First-principles data

low-density amorphous structure of InGaZnO4 at 4.75 grams per cubic centimetre, O atom (bonded to 2 In, 1 Ga and 1 Zn at 1.82 to 2.54 Å), pristine, quenched model 4
functional: HSE06 on r2SCAN geometries
remark: such values missed their lab check; a learned potential made the glass
¹⁷O quadrupolar coupling constant C_Q: 4.55 MHz